First-principles data

When the homogeneous gas-phase ligand metathesis PtF6 + SiH3N(CH3)2 → Pt(N(CH3)2)F5 + SiH3F is calculated with transition-state theory with Eckart tunneling on ωB97M-V//ωB97X-D3(BJ) (remark: not checked against measurements; in ωB97M-V at 300 °C it's limited by collisions, so only an upper bound; one step's saddle wasn't found in DFT; needs a change of spin, so may be far slower; overstated, as the saddle lies below the reactants; a path in another spin may be far faster; strong spin-orbit coupling is left out), the common logarithm of the high-pressure-limit reaction probability per collision at 100 °C on the triplet potential energy surface is 0.0, the common logarithm of the high-pressure-limit reaction probability per collision at 200 °C on the triplet potential energy surface is 0.0, the common logarithm of the high-pressure-limit reaction probability per collision at 300 °C on the triplet potential energy surface is 0.0 and the common logarithm of the high-pressure-limit reaction probability per collision at 400 °C on the triplet potential energy surface is 0.0. When the band of the bend of NH bonded to two Si (the 2nd highest in wavenumber of 3 such; 2 modes per cell) at the reacting site after the step N-H* + Si(nPr)Cl3 → N-Si(nPr)Cl2* + HCl on (0001)-oriented β-Si3N4 with 6.0 NH2 and 6.0 NH surface species per nm² (supercell cross-section 1.5 nm²) is calculated with DFT (PBEsol) (remark: not checked against measurements; the product may have lower forms; rough, from few k-points), the IIR per cell (in-plane, x + y) is 470 km/mol.